Calculated properties

Q: What does r²SCAN give for an O atom (bonded to 2 Ga and 1 Zn; 3.43 Å from the defect) at an O vacancy holding one H (charge +1; as H on metal; the missing O was bonded to 2 In and 1 Ga; nearest metals In at 2.0 Å, In at 2.2 Å, Ga at 2.9 Å, Ga at 3.1 Å and Zn at 3.2 Å) in low-density amorphous InGaZnO₄ (5.53 g/cm³) (remark: not checked against measurements; a learned potential made the glass; without the cell's charged background, about 0.2 eV higher per unit of positive charge; with the core hole its sign may differ)?
A: The initial-state O 1s core-level shift (CLS) from the mean O binding energy in the defect-free film is -0.27 eV and the initial-state chemical shift of the O 1s XPS binding energy from the same atom's defect-free value is 0.22 eV.